Computed values

Q: What does r2SCAN meta-GGA give for Cu4RhCa (F-43m, no. 216)?
A: The wavelength of the reflectance dip is 560 nm and the reflectivity at the dip is 57 %.

Task: estimate the r2SCAN meta-GGA result for Au4Si (Im-3m, no. 229).
Answer: wavelength of the reflectance dip 620 nm and reflectivity at the dip 64 %

Task: estimate the r2SCAN meta-GGA result for ScHfRh2 (P4/mmm).
Answer: wavelength of the reflectance dip 420 nm and reflectivity at the dip 31 %

Q: What does r2SCAN meta-GGA give for Nb2Pd9Sb (P4/mmm)?
A: The wavelength of the reflectance dip is 470 nm and the reflectivity at the dip is 56 %.

Q: What does r2SCAN meta-GGA give for Nb2Sr2O5N (P4/mmm, no. 123)?
A: The wavelength of the reflectance dip is 660 nm and the reflectivity at the dip is 4 %.

Q: What does r2SCAN meta-GGA give for Al8Si (I4/mmm, no. 139)?
A: The wavelength of the reflectance dip is 700 nm and the reflectivity at the dip is 82 %.

Q: What does r2SCAN meta-GGA give for AuPtZr (Cmcm, no. 63)?
A: The wavelength of the reflectance dip is 680 nm and the reflectivity at the dip is 40 %.

Task: estimate the r2SCAN meta-GGA result for Y6PSe3S2 (C2/m).
Answer: wavelength of the reflectance dip 440 nm and reflectivity at the dip 11 %

Task: estimate the r2SCAN meta-GGA result for Ir2Ti2Mg (P4/mbm, no. 127).
Answer: wavelength of the reflectance dip 420 nm and reflectivity at the dip 48 %

Q: What does r2SCAN meta-GGA give for ScFeSi (I4/mmm)?
A: The wavelength of the reflectance dip is 430 nm and the reflectivity at the dip is 40 %.

Q: What does r2SCAN meta-GGA give for Y4SrS6 (Cmcm, no. 63)?
A: The wavelength of the reflectance dip is 520 nm and the reflectivity at the dip is 7 %.

Task: estimate the r²SCAN+rVV10 result for Ba2AgZn3Sb4 (P-4m2).
Answer: wavelength of the reflectance dip 720 nm and reflectivity at the dip 39 %

Q: What does r2SCAN meta-GGA give for Al6Sc2Y (P6/mmm, no. 191)?
A: The wavelength of the reflectance dip is 530 nm and the reflectivity at the dip is 48 %.

Q: What does r2SCAN meta-GGA give for RhTiCa (P4/nmm, no. 129)?
A: The wavelength of the reflectance dip is 580 nm and the reflectivity at the dip is 34 %.

Q: What does r2SCAN meta-GGA give for ErAgSn (P-62m)?
A: The wavelength of the reflectance dip is 620 nm and the reflectivity at the dip is 48 %.

Q: What does r2SCAN meta-GGA give for FeCo2Ni (P4/mmm)?
A: The wavelength of the reflectance dip is 440 nm and the reflectivity at the dip is 56 %.

Task: estimate the r2SCAN meta-GGA result for Ga2InY2 (P4/mbm, no. 127).
Answer: wavelength of the reflectance dip 400 nm and reflectivity at the dip 48 %

Q: What does r²SCAN+rVV10 give for InCu2Bi2O4S2 (I4/mmm, no. 139)?
A: The wavelength of the reflectance dip is 490 nm and the reflectivity at the dip is 15 %.

Q: What does r2SCAN meta-GGA give for Pd8Nb2Ti (C2/m, no. 12)?
A: The wavelength of the reflectance dip is 480 nm and the reflectivity at the dip is 56 %.

Q: What does r²SCAN+U give for Fe2Lu2O7 (Fd-3m, no. 227)?
A: The wavelength of the reflectance dip is 570 nm and the reflectivity at the dip is 15 %.

Q: What does r2SCAN meta-GGA give for Sn2PtCa (P21/m, no. 11)?
A: The wavelength of the reflectance dip is 650 nm and the reflectivity at the dip is 43 %.

Task: estimate the r²SCAN+rVV10 result for BiTiS2 (P3m1).
Answer: wavelength of the reflectance dip 560 nm and reflectivity at the dip 40 %

Q: What does r2SCAN meta-GGA give for Zn4Au2Cu (R-3m, no. 166)?
A: The wavelength of the reflectance dip is 410 nm and the reflectivity at the dip is 42 %.

Q: What does r2SCAN meta-GGA give for Pd7Hf3 (C2/m, no. 12)?
A: The wavelength of the reflectance dip is 570 nm and the reflectivity at the dip is 47 %.

Q: What does r2SCAN meta-GGA give for AuSc4SiC2 (P-6m2, no. 187)?
A: The wavelength of the reflectance dip is 510 nm and the reflectivity at the dip is 55 %.

Task: estimate the r2SCAN meta-GGA result for BiAg3Mg4 (R-3m, no. 166).
Answer: wavelength of the reflectance dip 670 nm and reflectivity at the dip 65 %

Q: What does r2SCAN meta-GGA give for MgIr6P4 (P-6m2)?
A: The wavelength of the reflectance dip is 700 nm and the reflectivity at the dip is 41 %.

Q: What does r2SCAN meta-GGA give for Sc3Al (P63/mmc)?
A: The wavelength of the reflectance dip is 470 nm and the reflectivity at the dip is 43 %.

Q: What does r2SCAN meta-GGA give for In4AuNi (P4/mmm, no. 123)?
A: The wavelength of the reflectance dip is 670 nm and the reflectivity at the dip is 52 %.

Task: estimate the r²SCAN+rVV10 result for MgSc5Sb6 (C2/m, no. 12).
Answer: wavelength of the reflectance dip 600 nm and reflectivity at the dip 42 %

Q: What does r2SCAN meta-GGA give for HfZr2Ni9 (P4/mmm)?
A: The wavelength of the reflectance dip is 480 nm and the reflectivity at the dip is 59 %.

Q: What does r²SCAN+rVV10 give for KTl2RuBr8 (P2/m)?
A: The wavelength of the reflectance dip is 430 nm and the reflectivity at the dip is 13 %.